First-principles data

Q: What does r2SCAN+rVV10 give for Ge2Sb4Se3 (R-3m)?
A: The shear modulus is 22 GPa and the Young's modulus is 55 GPa.

Q: What does r2SCAN give for Co3Ir (P63/mmc, #194)?
A: The shear modulus is 87 GPa and the Young's modulus is 233 GPa.

Q: What does r2SCAN+rVV10 give for pyrite CuS2?
A: The shear modulus is 41 GPa and the Young's modulus is 106 GPa.

Task: estimate the r2SCAN result for Sr2PbTiO6 (P21/c, #14).
Answer: shear modulus 77 GPa and Young's modulus 198 GPa

Q: What does r2SCAN give for FeGa2Al6 (P-62m, #189)?
A: The shear modulus is 48 GPa and the Young's modulus is 123 GPa.

Q: What does r2SCAN+U give for Er7Mn8O24 (Pm, #6)?
A: The shear modulus is 74 GPa and the Young's modulus is 196 GPa.

Task: estimate the r2SCAN result for BaCu (P63/mmc).
Answer: shear modulus 7 GPa and Young's modulus 19 GPa

Q: What does r2SCAN give for CrSn (R3, #146)?
A: The shear modulus is 21 GPa and the Young's modulus is 57 GPa.

Task: estimate the r2SCAN+U result for Fe2CrVO6 (R3, #146).
Answer: shear modulus 92 GPa and Young's modulus 241 GPa

Task: estimate the r2SCAN+rVV10 result for Cs2HgTe (Fm-3m, #225).
Answer: shear modulus 7 GPa and Young's modulus 19 GPa

Task: estimate the r2SCAN result for BeSiO3 (C2/m, #12).
Answer: shear modulus 160 GPa and Young's modulus 389 GPa

Task: estimate the PBEsol result for MnTh2N3 (Immm, #71).
Answer: shear modulus 113 GPa and Young's modulus 289 GPa

Q: What does r2SCAN+U give for V12Si5O24 (C2)?
A: The shear modulus is 90 GPa and the Young's modulus is 230 GPa.

Q: What does r2SCAN+U give for Mn7SiO16 (Cmmm)?
A: The shear modulus is 131 GPa and the Young's modulus is 337 GPa.

Task: estimate the PBEsol result for WFeSi (F-43m, #216).
Answer: shear modulus 130 GPa and Young's modulus 333 GPa

Task: estimate the r2SCAN+U result for SrAcFeReO6 (P4/mmm).
Answer: shear modulus 87 GPa and Young's modulus 225 GPa

Task: estimate the PBEsol result for Ti3Mn4AlH (Pmmm, #47).
Answer: shear modulus 78 GPa and Young's modulus 203 GPa

Task: estimate the r2SCAN result for ScIr5SnB3 (Pmc21).
Answer: shear modulus 81 GPa and Young's modulus 219 GPa

Task: estimate the r2SCAN result for Ag2Cu3O6 (P-1, #2).
Answer: shear modulus 19 GPa and Young's modulus 51 GPa

Task: estimate the r2SCAN+U result for SrAcFe3O7 (P21, #4).
Answer: shear modulus 37 GPa and Young's modulus 99 GPa

Task: estimate the PBEsol result for ScVGe (P-62m, #189).
Answer: shear modulus 76 GPa and Young's modulus 188 GPa

Task: estimate the r2SCAN result for MgW2CN2 (P63/mmc, #194).
Answer: shear modulus 234 GPa and Young's modulus 562 GPa

Q: What does r2SCAN+U give for Ti2TcO6 (P21/c, #14)?
A: The shear modulus is 100 GPa and the Young's modulus is 262 GPa.

Task: estimate the r2SCAN result for RhSF (C2/m, #12).
Answer: shear modulus 22 GPa and Young's modulus 54 GPa